{"formula": "PtRhLa2P2", "sg": "No. 156", "case": "neutral Rh(P) (next to 3 Rh), 54-atom cell, from the pure elements", "xc": "r2SCAN+SOC", "remark": "doubtful: it includes the strain energy of another functional's geometry", "defect formation enthalpy ΔH_f [eV]": 2.92}
{"formula": "CuNi4Sc", "sg": "No. 216", "case": "neutral Cu(Sc), 24-atom cell, from the pure elements", "xc": "DFT-r2SCAN", "defect formation enthalpy ΔH_f [eV]": 3.23}